At the LAK on r²SCAN geometries level, a Zn atom (bonded to 3 O; to 4 O without the defect; 2.57 Å from the defect) at an O vacancy holding one H (charge -1; as H on metal; the missing O was bonded to 1 Ga and 2 Zn; nearest metals Ga at 1.8 Å, Zn at 2.1 Å, Zn at 2.6 Å, In at 2.9 Å and Ga at 3.1 Å) in reduced-density amorphous InGaZnO4 (ρ = 5.53 g cm⁻³) (remark: such values missed their lab check; a learned potential made the glass; the structure isn't a minimum in HSE06; it may ionize in a larger cell; metals trap two of the electrons, and in HSE06 such forms are almost never as stable as charge +1; includes a lasting rearrangement of the glass) shows a quadrupole coupling C_Q of ⁶⁷Zn of 50.2 MHz.